Computed values

| crystal | space group | case | theory | result |
|---|---|---|---|---|
| SnGe2C5 | R3m | - | GFN1-xTB (tight binding) | N(E) within ~0.2 eV of EF 0.069 states/eV per atom; elastic stiffness coefficient c11 100.9 GPa; elastic stiffness coefficient c12 335.2 GPa; elastic stiffness coefficient c13 89.34 GPa; elastic stiffness coefficient c33 412.6 GPa; elastic stiffness coefficient c44 72.68 GPa |
| LaMg2As2 | P-3m1, No. 164 | - | DFT (PBEsol) | N(E) within ~0.2 eV of EF 0.382 states/eV per atom; G_Hill 38.77 GPa; isotropic Young's modulus in the Voigt–Reuss–Hill (VRH) scheme 97.22 GPa; elastic stiffness coefficient c11 111.5 GPa; elastic stiffness coefficient c12 41.77 GPa; elastic stiffness coefficient c13 45.02 GPa |
| IrNbGe | P-6m2, No. 187 | - | HISS+SOC | N(E) within ~0.2 eV of EF 0.218 states/eV per atom; mean Fermi velocity ⟨vF⟩ 5.459 10⁵ m/s |
| BiHgAs | R3m, No. 160 | on the lattice of HgSbAs | PBEsol+D3 | N(E) within ~0.2 eV of EF 0.363 states/eV per atom; mean Fermi velocity ⟨vF⟩ 8.001 10⁵ m/s |
| VTiS2Te2 | P-6m2, No. 187 | - | optB88-vdW | N(E) within ~0.2 eV of EF 0.819 states/eV per atom; spin polarization P close to the Fermi level 27.49 %; maximum spin magnetic moment on a single atom 0.822 μB |
| B19 RhMo | - | +2.4% uniaxial strain along [010] | WC | N(E) within ~0.2 eV of EF 0.789 states/eV per atom; mean Fermi velocity ⟨vF⟩ 4.981 10⁵ m/s; σ_uniaxial (tensile > 0) 10.23 GPa |
| Nb3TaC2P2 | P3m1, No. 156 | - | r²SCAN+SOC | N(E) within ~0.2 eV of EF 0.327 states/eV per atom |
| Ti3S2Se3Te | P3m1, No. 156 | +3.6% shear strain between [11-20] and [1-100] | MS-PBEl | N(E) within ~0.2 eV of EF 0.289 states/eV per atom |